Simulation summary

Q: What does rev-vdW-DF2 give for the CCO adsorbate on Co(0001)?
A: The minimum adsorbate–surface C–Co distance is 1.93 Å, the d_C–C of the adsorbed species is 1.32 Å and the d(C–O) in the adsorbate is 1.17 Å.

Task: estimate the transition-state theory on r2SCAN+rVV10 result for MoCl5 adsorbed on a full inhibitor layer of benzenethiol (bound by PhSH + OH* → C6H5S* + H2O; 2.7 per nm²), less one molecule per cell, on OH-terminated amorphous Al2O3 (7.2 OH nm⁻²) (supercell area 1.11 nm², p_gas = 10 Pa) (remark: not checked against measurements; one patch of a glass that a learned potential made; the slab has a lower form; with estimated vibrations).
Answer: log10 θ_mol,eq (fractional, non-reactive) at 400 °C -3.4

Task: estimate the one-shot HSE06 on r2SCAN+rVV10 orbitals and geometries result for a free-standing (010) film of 6 cation layers cut from monoclinic (P21/c) Hf0.5Zr0.5O2 (Hf and Zr in alternate planes, with 2 NH3 taken up on each face per 27 Å² cell) (remark: this method missed its lab check; sensitive to the arrangement of H; the k-mesh can miss a band edge).
Answer: depth of the bulk valence band maximum below the higher of the two surface vacuum levels 5.53 eV and ionization energy from the bulk VBM at the surface with the lower vacuum level 5.46 eV

Q: What does LAK + defect scattering theory give for Ge substituting for Si (Ge_Si) in cobalt disilicide (No. 225) (remark: not checked against measurements)?
A: The specific residual resistivity (dilute limit) is 0.155 μΩ cm per at.%.

Q: What does r2SCAN+rVV10 give for adsorbed In cluster of size n = 6 on Mo(110) (most favorable lying-down configuration)?
A: The shortest intracluster In–In distance is 2.95 Å, the minimum distance to surface Mo atoms is 2.77 Å, the cluster net charge from Bader analysis is -0.15 e, the cluster-projected net spin moment, Hirshfeld scheme is 0.0 μB and the cluster–substrate binding energy excluding the relaxation of the detached cluster (positive = bound) is 12.96 eV.

Q: What does r2SCAN give for an In atom (bonded to 5 O; 3.42 Å from the defect) at interstitial H (charge +1; as a hydroxyl; nearest metals Ga at 2.4 Å, In at 2.6 Å, In at 2.9 Å, In at 3.1 Å and In at 3.3 Å) in amorphous In-Ga-Zn-O (In:Ga:Zn = 10:1:1) (remark: not checked against measurements; a learned potential made the glass; includes a lasting rearrangement of the glass; without the cell's charged background, about 0.2 eV higher per unit of positive charge; with the core hole its sign may differ)?
A: The initial-state ΔBE(In 1s) vs. the In mean in the defect-free film is 0.09 eV and the change in the atom's initial-state In 1s binding energy on introducing the defect is 0.03 eV.

Q: What does r2SCAN give for the H-O pair (interstitial H and interstitial O) in Cu (Fm-3m) (108-site supercell, 5.08 Å apart, sharing no host neighbours, H beside 6 Cu, O beside 6 Cu)?
A: The change in relaxation volume upon pair formation is -0.1 Å^3, the largest displacement among the host lattice atoms is 0.19 Å, the H Bader charge is -0.28 e, the d_min(H-Cu) is 1.81 Å, the O Bader charge is -1.14 e and the d_min(O-Cu) is 1.96 Å.

Task: estimate the r2SCAN result for a Zn atom (bonded to 4 O; 3.30 Å from the defect) at an O vacancy (charge 0; the missing O was bonded to 1 In, 1 Ga and 2 Zn; nearest metals Ga at 1.5 Å, Zn at 1.7 Å, In at 2.3 Å, Zn at 2.6 Å and Zn at 3.3 Å) in am-InGaZnO4 (remark: such values missed their lab check; a learned potential made the glass).
Answer: zinc-67 quadrupolar coupling C_Q 17.6 MHz and quadrupolar asymmetry 0.48

Task: estimate the HSE06 result for an O vacancy near the interface of HfO2/SiO2 on Si(001) (0.1 Å into the amorphous HfO2 from interface 2, the first interface of SiO2 with HfO2, at a site bonded to 2 Hf + 1 Si) (remark: one site in one model; one charge is only metastable; the glass itself may hold the carrier; the defect moves or rebonds away from this site; includes a wider rearrangement of the stack; not converged with the cell's size; a lower structure may be missing; this method missed its lab check).
Answer: ε(+2/+1) − E_VBM, Si 2.10 eV, thermodynamic transition level (+2/+1), energy below the conduction band minimum of Si -0.98 eV, thermodynamic charge-state transition energy (+2/+1) measured from the valence band top of amorphous SiO2 5.61 eV, E_CBM(a-SiO2) − ε(+2/+1) 1.86 eV, thermodynamic charge-state transition energy (+2/+1) measured from the valence band top of amorphous HfO2 5.30 eV and E_CBM(a-HfO2) − ε(+2/+1) 0.25 eV

Q: What does rev-vdW-DF2 give for HCl on unpassivated, bare Ta(110) (intact molecule, surface coverage 0.81 nm^-2) (remark: the same calculation in r2SCAN+rVV10 missed its lab check; at best metastable, as a reacted form is lower in r2SCAN+rVV10)?
A: The adsorption energy (negative if bound) is -0.26 eV.

Task: estimate the r2SCAN result for the Sc vacancy on Al-terminated L12 Al3Sc(110) (lowest-energy termination, no surface reconstruction) (remark: this method missed its lab check on pure metals' adatoms; a lower path may exist).
Answer: activation energy for migration along [001] 2.28 eV and Arrhenius activation energy for diffusion (formation + migration) in direction [001], stoichiometric material at 300 °C 3.41 eV

Q: What does HSE06 give for Sn_Ga point defect in suspended monolayer GaTe?
A: The preferred charge state when the Fermi level lies at the middle of the band gap is 1 e, the most positive stable charge state is 1 e and the minimum stable charge state is -1 e.

Q: What does LAK give for an N vacancy in a stack of amorphous HfO2 and amorphous SiO2 between TiN(001) electrodes with 1.7 more O per nm² (4.2 Å inside the electrode from interface 1 (with the amorphous HfO2), at a site bonded to 6 Ti, 8.6×10¹³ per cm²) (remark: one site in one model; not checked against measurements)?
A: The formation energy with E_F at the electrode Fermi level, relative to N2 molecules is 2.81 eV.

Q: What does r2SCAN + transition-state theory with r2SCAN vibrations give for TiAl2 (No. 65) (0.2 atomic percent excess aluminum, in the setting with a shorter than b) (remark: this method missed its lab check on diffusion in compounds; may not be converged with the cell's size; uses lower magnetic states in which it wasn't relaxed; a lower path may exist)?
A: The E_a of the net-transport (non-tracer) diffusivity of Al along b at 300 °C is 3.02 eV, the lg D of Al parallel to b at 100 °C, mass-transport diffusivity rather than tracer diffusivity, D in cm² s⁻¹ is -45.2, the lg D of Al parallel to b at 300 °C, mass-transport diffusivity rather than tracer diffusivity, D in cm² s⁻¹ is -31.0, the lg D of Al parallel to b at 400 °C, mass-transport diffusivity rather than tracer diffusivity, D in cm² s⁻¹ is -27.0, the pre-exponential D_0 for net mass transport of Al along [010], non-tracer is 4e-05 cm²/s and the activation volume ΔV* of the net-transport diffusion coefficient of Al along b (not the tracer coefficient) is 0.91 atomic volumes.

Q: What does harmonic transition-state theory on optB88-vdW//rev-vdW-DF2 give for the reaction WCp2* + H* → W(Cp)* + CpH* on W(110) (remark: the same calculation in rev-vdW-DF2 missed its lab check on barriers; the saddle is only one stage's, and another may be higher; DFT didn't follow the whole path)?
A: The log₁₀(k_1/s⁻¹), forward step, per site with θ = 1 for each adsorbed reactant, T = 200 °C is -7.6, the log₁₀(k_1/s⁻¹), forward step, per site with θ = 1 for each adsorbed reactant, T = 300 °C is -4.1, the log₁₀(k_1/s⁻¹), forward step, per site with θ = 1 for each adsorbed reactant, T = 400 °C is -1.6 and the log10 of the backward rate constant in site⁻¹ s⁻¹ at 300 °C and unit coverages is 1.9.

Q: What does r2SCAN-D4//ωB97X-D3(BJ) give for the gas-phase dissociative ionization e⁻ + AlMe3(NHMe2) → AlMe2(NHMe2) + CH3⁺ + 2 e⁻ (remark: not checked against measurements)?
A: The 0 K thermochemical threshold energy is 13.53 eV.

Task: estimate the RPBE on rescaled r2SCAN geometries result for a freestanding 4.05 nm (110) film of nickel monoaluminide (No. 221) (20 ML, T = 300 K, I ∥ [1-10]) (remark: not checked against measurements).
Answer: ballistic conductance normalised to width 47.0 G₀/nm, ballistic conductance per unit area 0.883 ×10¹⁵ S/m², ballistic conductance per unit area relative to bulk 0.886 and conductivity ratio σ/σ_bulk assuming equal, constant relaxation times 0.815

Task: estimate the transition-state theory on optB88-vdW//r2SCAN+rVV10 result for bis(ethylcyclopentadienyl)ruthenium adsorbed on a full inhibitor layer of methanesulfonic acid (bound by MeSO3H + OH* → CH3SO3* + H2O; 3.4 per nm²), less one molecule per cell, on amorphous SiO2 with 4.1 OH per nm² (1.45 nm² cell, gas at 10 Pa) (remark: not checked against measurements; one patch of a glass that a learned potential made; the slab has a lower form; with estimated vibrations).
Answer: log10 θ_mol,eq (fractional, non-reactive) at 250 °C -4.1

Q: What does r2SCAN+rVV10 give for monoclinic (P21/c) HfO2 with La on 6.25% of the cation sites and compensating vacancies on 1.56% of the O sites (clamped to the polar phase's (001) plane at -2% biaxial strain, in its own lowest orientation, one quasi-random Hf30La2O63 cell)?
A: The volume per cation is 33.75 Å^3 and the average biaxial film stress σ_f (compressive negative) is -9.3 GPa.

Task: estimate the transition-state theory on optB88-vdW//r2SCAN+rVV10 result for bis(ethylcyclopentadienyl)ruthenium adsorbed on a full inhibitor layer of butylphosphonic acid (bound by BuPO3H2 + OH* → PC4H10O3* + H2O; 4.7 per nm²), less one molecule per cell, on OH-terminated amorphous Ta2O5 (4.7 OH nm⁻²) (supercell area 1.27 nm², p_gas = 10 Pa) (remark: not checked against measurements; one patch of a glass that a learned potential made; the reference layer relaxed to a lower form; the slab has a lower form; with estimated vibrations).
Answer: log10 θ_mol,eq (fractional, non-reactive) at 250 °C -5.4

Q: What does r2SCAN give for the 32 In atoms in amorphous In-Ga-Zn oxide (In:Ga:Zn = 4:2:3) (defect-free, quenched sample 2) (remark: such values missed their lab check, which had only other elements; a learned potential made the glass)?
A: The overall mean magnitude of the ¹¹⁵In NMR quadrupolar coupling C_Q is 204 MHz, the average magnitude of C_Q(¹¹⁵In) for the 14 In atoms bonded to 5 O is 203 MHz and the average magnitude of C_Q(¹¹⁵In) for the 16 In atoms bonded to 6 O is 193 MHz.

Task: estimate the scalar-relativistic Hartree-Fock result for an isolated neutral Co–Lu atom pair (lowest-lying state found, measured from the free-atom dissociation limit) (remark: not checked against measurements).
Answer: V(r = 0.3 Å) 10468.7 eV, V(r = 0.35 Å) 6928.8 eV, V(r = 0.4 Å) 4665.0 eV, V(r = 0.45 Å) 3227.3 eV, V(r = 0.5 Å) 2297.8 eV and V(r = 0.6 Å) 1230.7 eV

Q: What does ωB97M-V//ωB97X-D3(BJ) give for gaseous Pt(CO)2(CNMe) (name: dicarbonyl(methyl isocyanide)platinum)?
A: The √⟨r²⟩ of the orbital emptied upon vertical ionization is 1.8 Å.

Task: estimate the HSE06 on r2SCAN geometries result for the (111) ISF in elemental silicon (No. 227) (2% in-plane biaxial compression, periodic images 44 Å apart) (remark: not checked against measurements).
Answer: computed band gap of the unfaulted crystal 0.950 eV